First-principles data

clean (100) surface of TiN, MoCl5 adsorbed on a full inhibitor layer of CF3C2H4SH (bound by CF3C2H4SH → C3H4SF3* + ½ H2; 5.6 per nm²), surface cell area 1.78 nm²; rev-vdW-DF2//r2SCAN+rVV10 (remark: not checked against measurements); molecular adsorption energy (negative if bound) -0.29 eV
amorphous HfO2 film surface with an areal OH density of 6.7/nm², tetrakis(dimethylamido)hafnium adsorbed on a full inhibitor layer of 1-octanethiol (bound by OctSH + OH* → C8H17S* + H2O; 4.2 per nm²), surface cell area 1.19 nm²; ωB97M-V//r2SCAN+rVV10 (remark: not checked against measurements; one patch of a glass that a learned potential made); molecular adsorption energy (negative if bound) -0.76 eV
bare NiSi(010), in the setting Pnma, whose b is the shortest axis, bis(ethylcyclopentadienyl)ruthenium adsorbed on a full inhibitor layer of aniline (bound by aniline → C6H6N* + H*; 2.7 per nm²), 1.13 nm² cell; rev-vdW-DF2//r2SCAN+rVV10 (remark: not checked against measurements; the slab has a lower form); molecular adsorption energy (negative if bound) -0.90 eV
a-Si3N4 surface bearing 4.3 NH2 groups and 4.3 NH groups per nm², tricarbonyl(trimethylenemethane)ruthenium adsorbed on a full inhibitor layer of pivalic acid (bound by tBuCOOH + NH2* → C5H9O2* + NH3; 3.4 per nm²), surface cell area 1.16 nm²; rev-vdW-DF2//r2SCAN+rVV10 (remark: not checked against measurements; one patch of a glass that a learned potential made; the slab has a lower form); molecular adsorption energy (negative if bound) -0.38 eV
Cl-capped silicon (100)-(2×1) surface, one Cl on each atom of the dimers, tetrakis(ethylmethylamido)hafnium adsorbed, surface cell area 1.18 nm²; r2SCAN+rVV10 (remark: not checked against measurements; an electron probably moves on adsorption; crowded by its periodic images); molecular adsorption energy (negative if bound) -0.76 eV
pristine W(110), HfCl4 adsorbed on a full inhibitor layer of benzenethiol (bound by PhSH → C6H5S* + ½ H2; 2.0 per nm²), surface cell area 1.48 nm²; r2SCAN+rVV10 (remark: not checked against measurements); molecular adsorption energy (negative if bound) -0.83 eV
amorphous WO3 with an OH density of 4.1 nm⁻², as a model of native W oxide, dicarbonyl(methylcyclopentadienyl)(nitrosyl)molybdenum adsorbed, surface cell area 1.46 nm²; rev-vdW-DF2//r2SCAN+rVV10 (remark: not checked against measurements; one patch of a glass that a learned potential made); molecular adsorption energy (negative if bound) -0.75 eV
bare Ru(0001), bis(acetylacetonato)dicarbonylruthenium adsorbed on a full inhibitor layer of acetylacetone (enol) (bound by Hacac → C5H7O2* + ½ H2; 2.5 per nm²), 1.57 nm² cell; rev-vdW-DF2//r2SCAN+rVV10 (remark: not checked against measurements; the adsorbed precursor has a lower state, perhaps behind a barrier; the inhibitors move aside, over an unknown barrier); molecular adsorption energy (negative if bound) -0.65 eV